First-principles data

According to r²SCAN with HSE06 band edges, a CoIr/a-SiO2 stack (remark: a learned potential made the glass; doubtful) has a p-type Schottky barrier of 4.458 eV.
At the hybrid DFT (HSE06) level, C_Si substitutional impurity at the NiSi2(001)∥Si(001) interface (1.69×10¹⁴ atoms/cm²) (remark: another sort of site lies lower; an idealized interface; the same calculation in r2SCAN failed its lab check) shows a relative energy E_rel on an interior Si lattice site (main interface site taken as zero) of 0.02 eV, an E(Si site, 3rd atomic layer of Si) − E(main interface site) of 0.00 eV and a substitutional impurity energy on the silicon site in the bulk region of NiSi2, referenced to the principal interface site of 2.54 eV.
According to r²SCAN+rVV10 with HSE06 band edges, a tetragonal Zr9S2(001)/tetragonal Cu2HgSiTe4(001) stack (remark: this method failed a lab check: a barrier's change between two metals on one substrate) has an n-type Schottky barrier of 0.45 eV and a p-type Schottky barrier of 0.24 eV.
At the r²SCAN+rVV10 level, Nb(110) deposited on Ni2Si(100) (remark: this method failed its lab check) shows an ideal work of separation (W_sep) of 4.26 J m⁻², a Wad (capped at 2γ_metal) of 4.26 J m⁻² and a contact angle θ of 44 °.
According to r²SCAN+rVV10 with HSE06 band edges, Pmc21 AlInN2(010) [wurtzite (10-10)] on 4H SiC(11-20) has a VBO (AlInN2 − SiC) of -0.32 eV and a CBO (AlInN2 − SiC) of -0.95 eV.
According to DFT (r2SCAN), chlorine in an interstitial site at the Si(001)/C49-TiSi2(010) interface (1.69×10¹⁴ atoms/cm²) (remark: another sort of site lies lower; a lone dopant may differ; an idealized interface; this method failed its lab check) has an n-type SBH modulation by the interfacial dopant, relative to the undoped contact of 0.18 eV.
According to r²SCAN+rVV10 with HSE06 band edges, a W(110) [Im-3m]/cubic SiGe(110) stack (remark: this method failed a lab check: a barrier's change between two metals on one substrate) has an n-type Schottky barrier of 0.53 eV and a p-type Schottky barrier of 0.47 eV.
According to r²SCAN+rVV10, cubic Cu3NbS4(110) with a tetragonal Ca4As2O(001) overlayer has a separation work of 0.98 J m⁻², a shortest interatomic distance across the interface of 2.28 Å and an interface dipole of -0.35 eV.
At the r²SCAN+rVV10 level, Fd-3m TiW(111) [bcc (111)] on I4/mmm Sm2O2Te(103) (remark: this method failed a lab check: work of separation) shows a separation work of 1.83 J m⁻².
At the r²SCAN+rVV10 level, cubic BAs(110) with a rhombohedral MgPdF6(01-12) overlayer shows a separation work of 2.23 J m⁻², a shortest interatomic distance across the interface of 1.33 Å and an interface dipole of 2.97 eV.
At the r²SCAN+rVV10 with HSE06 band edges level, C2/m NbSb2(001) on Cmc21 Bi2SiO5(100) (remark: this method failed a lab check: a barrier's change between two metals on one substrate) shows a p-type Schottky barrier of 2.78 eV.
At the r²SCAN with HSE06 band edges level, the interface between ZrRh3 and GaP(110) (remark: this method failed its lab check) shows an n-type Schottky barrier of 0.96 eV and a p-type Schottky barrier of 1.28 eV.
According to r²SCAN with hybrid band edges, the a-Ge0.6Ga0.4O1.8/4H-SiC insulator-semiconductor interface (remark: a learned potential made the glass) has a VBO (4H-SiC − Ge0.6Ga0.4O1.8) of 3.045 eV.
At the r²SCAN+rVV10 level, P63/mmc Ti2AlC(0001) on R-3m KErTe2(10-14) (remark: this method failed a lab check: work of separation) shows a separation work of 1.57 J m⁻².
According to DFT (r2SCAN), the interface between Pt3Te4 and Ge(111) has a specific interface energy γi of -0.09 J m⁻².
According to r²SCAN+rVV10, orthorhombic ZnSb(001) with an orthorhombic BaZnOS(010) overlayer has a separation work of 0.83 J m⁻², a shortest interatomic distance across the interface of 2.43 Å and an interface dipole of -0.61 eV.